First-principles data

| formula | symmetry | theory | result |
|---|---|---|---|
| Pb4VSb3O13 | #8 | r2SCAN+U | 6s orbital population per Pb atom (occupied states) 1.8; DOS-weighted average of E − E_VBM over occupied Pb 6s states -7.13 eV; 6p orbital population per Pb atom (occupied states) 1.0; DOS-weighted average of E − E_VBM over occupied Pb 6p states -4.77 eV; 3d orbital population per V atom (occupied states) 3.0; DOS-weighted average of E − E_VBM over occupied V 3d states -2.19 eV |
| Mg2GaTaN4 | Pmn21 | HSE06 hybrid DFT | computed band gap 4.34 eV |
| PbNpF6 | #225 | r2SCAN meta-GGA | formation energy per atom -3.40 eV atom⁻¹ |
| Li4PdP2S8 | #2 | r2SCAN meta-GGA | principal component of the electric field gradient at the phosphorus site 2.55 ×10²¹ V/m²; phosphorus electric field gradient (EFG) asymmetry parameter 0.36 |
| SrPdGe2Si | #107 | r2SCAN meta-GGA | imaginary dielectric function ε2 (interband only) at 3 eV 19; imaginary dielectric function ε2 (interband only) at 5 eV 7.0 |
| Y4HfZn5 | #123 | r2SCAN meta-GGA | formation energy per atom -0.33 eV atom⁻¹ |
| La2PtAgGe4 | Amm2 | r2SCAN meta-GGA | real relative permittivity (n² − k²) at 633 nm -0.59; imaginary relative permittivity (2nk) at 633 nm 18 |
| Ga2AlSb3 | #119 | r2SCAN+rVV10 | E_above_hull 3 meV per atom; cohesive energy 3.25 eV atom⁻¹; ρ 5.13 g/cm^3; ΔHf (incl. SOC) -0.212 eV atom⁻¹ |
| TiTa3(PO4)6 | P1 | r2SCAN+U shifted to the HSE06 gap | computed absorption onset relative to the band gap 0.04 eV; threshold energy for direct absorption of 10 per micrometer 5.32 eV; direct optical absorption coefficient α at λ = 589 nm 0.93 per μm; ideal solar cell efficiency for a 0.5 μm thick absorber with direct absorption only 13.0 % |
| LiCa7Ge3H3 | #62 | r2SCAN meta-GGA | effective electron mass in the a direction 0.48 m0; b-axis electron effective mass 1.2 m0; electron effective mass me* along the c direction 1.2 m0 |
| Co2(PO4)Cl | #15 | r2SCAN+U | Curie–Weiss temperature -56 K |
| Sr3Pd7Pt2 | #166 | r2SCAN meta-GGA | total DOS at the Fermi energy calculated with SOC 0.92 per eV per atom |
| Y2ZrPt2 | #127 | r2SCAN meta-GGA | 4d orbital population per Y atom (occupied states) 2.0; mean energy of the filled yttrium 4d states measured from the Fermi level -2.24 eV; 4d orbital population per Zr atom (occupied states) 3.0; mean energy of the filled zirconium 4d states measured from the Fermi level -2.18 eV; 5d orbital population per Pt atom (occupied states) 8.9; mean energy of the filled platinum 5d states measured from the Fermi level -3.78 eV |
| Ti4SiN2S | #187 | r2SCAN meta-GGA | shortest Ti–N bond length 2.10 angstrom; shortest Ti–S bond length 2.48 angstrom; shortest Ti–Si bond length 2.66 angstrom |
| LiIn4Cl5 | #87 | HSE06 hybrid DFT | computed direct gap Eg^dir 2.43 eV; computed Eg^SOC 2.37 eV |
| K2ThMo3O12 | #15 | r2SCAN meta-GGA | average Bader volume of K 19.2 Å3; average Bader volume of Th 17.1 Å3; average Bader volume of Mo 10.2 Å3; average Bader volume of O 16.0 Å3 |